## MnCoFe4O8 [F-43m]
PBEsol results
density: 5.863 g/cm³
average nearest-neighbour interatomic distance: 1.918 Å
lattice constant a: 8.078 Å
avg. distance from Co to its 4 NNs: 1.901 Å
avg. distance from Mn to its 4 NNs: 1.931 Å
expt.: Mn0.5Co0.5Fe2O4 (alloy, spinel, Fd-3m): density 5.18 g/cm³ (powder, X-ray density, ball milled from metal oxides, minor impurity phase, X-ray diffraction)

## Ru2NiAl3 [Cmmm]
PBE results
remark: doubtful
electronic density of states near the Fermi level (within about 0.2 eV): 0.255 states/eV per atom

## W3GeSi5 [Fmm2]
r2SCAN results
electronic density of states near the Fermi level (within about 0.4 eV): 0.113 states/eV per atom

## AgPS3 [C2/m], (110) face, film thickness 22.6 Å
SevenNet-0 (machine-learned potential) results
specific surface energy: 0.02 J m⁻²